Computed values

Formula & System & Functional & Remark & Log10 of the Eyring rate per bond in s⁻¹ (80 °C, 1 mol/L of etchant) \\
\hline
the aqueous cleavage of the Ge-Ge bond of GeH(GeH3)2-GeH3 (a cluster model of germanium) by F⁻ & 3 further explicit waters, etchant at 1 mol/L, direct path with no adduct & ωB97M-V/C-PCM//B3LYP-D4 & this method missed its lab check; the change with temperature is unreliable; ωB97M-V's barriers for Ge and SiGe are far above those from measured etch rates & -11.4 \\